Computed values

With DFT-r2SCAN, we obtain for Ca₃(AsO₄)₂ (101̄) [P2₁/c] a surface energy of 0.69 J/m2.

Calculations on the (210) surface of Mn3Co8Si5 [Pm-3m] with DFT-r2SCAN yield a surface energy of 2.51 J/m2.

With DFT-r2SCAN, we obtain for Be₂AlF₇ (0001) [R3̄] a surface energy of 0.75 J/m2.

Calculations on TiV₂W (100) [Fm3̄m] with DFT-r2SCAN yield a surface energy of 2.68 J/m2.

With r2SCAN+rVV10, we obtain for TaPd₂ (101) [Immm] a surface energy of 2.38 J/m2.

Calculations on LiIn₄P₃TeS (011) [Imm2] with r2SCAN+rVV10 yield a surface energy of 0.71 J/m2.

Calculations on BiSn₄PTe₄ (112) [I4/m] with DFT-r2SCAN yield a surface energy of 0.22 J/m2.

Calculations on V₄NiB₄ (141) [Immm] with DFT-r2SCAN yield a surface energy of 3.29 J/m2.

With DFT-r2SCAN, we obtain for Li₂Ba₄SrGa₂P₄H₂S₂ (001) [Imm2] a surface energy of 0.60 J/m2.

With DFT-r2SCAN, we obtain for NaMgBrCl₂ (010) [Pnma] (another cut) a surface energy of 0.33 J/m2.

Calculations on chalcopyrite ZnSiAs₂ (102) with r2SCAN+rVV10 yield a surface energy of 0.95 J/m2.

Calculations on the (001) surface of Ta2NbWMo2N4 [Amm2] with DFT-PBEsol yield a surface energy of 1.44 J/m2.

Calculations on ScS (101̄0) [P6₃/mmc] with DFT-r2SCAN yield a surface energy of 0.82 J/m2.

With r2SCAN+rVV10, we obtain for CsGd₂CuS₄ (110) [Cmcm] a surface energy of 0.69 J/m2.

Calculations on AuO (101) [P4₂/mmc] with DFT-r2SCAN yield a surface energy of 0.15 J/m2.

With r2SCAN+rVV10, we obtain for K₂Hg₂CdS₄ (201) [Pbcn] a surface energy of 0.40 J/m2.

With r2SCAN+rVV10, we obtain for Cs₄HgCdSn₂ (130) [C2/m] a surface energy of 0.29 J/m2.

With DFT-PBEsol, we obtain for Hf₃RhO (130) [Cmcm] a surface energy of 1.86 J/m2.

With DFT-r2SCAN, we obtain for HfW₂O₈ (001) [C2/m] (remark: may be polar) a surface energy of 1.98 J/m2.

Calculations on the (10-1) surface of YMg3Sb5Se6S6 [Cm] with DFT-r2SCAN yield a surface energy of 0.24 J/m2.

Calculations on ordered CdSe₁.₅S₀.₅ (010) [Pc] with r2SCAN+rVV10 yield a surface energy of 0.41 J/m2.

With DFT-r2SCAN, we obtain for SrNiH₃ (202̄3) [P6₃/mmc] (no spin) a surface energy of 0.83 J/m2.

Calculations on the (10-10) surface of ScSe [P63/mmc] with DFT-r2SCAN yield a surface energy of 0.72 J/m2.

Calculations on the (11-1) surface of Ag3PS4 [Cm] with r2SCAN+rVV10 yield a surface energy of 0.42 J/m2.